DFT results

r2SCAN+rVV10 run on a free-standing (001) film of 6 cation layers cut from polar orthorhombic (Pca21) ZrO2, polar axis c, 1×2 cell, with 2 × (OH⁻ added on the positive face and H⁺ added on the negative face), doped with 1 Al for Zr and 1 F for O per 53 Å² cell, dopants in the outermost cation layer at the polarization's positive face (remark: not checked against measurements) finished: minimum Al–F distance = 1.85 angstrom, average change in bond vectors far from the dopants = 0.01 angstrom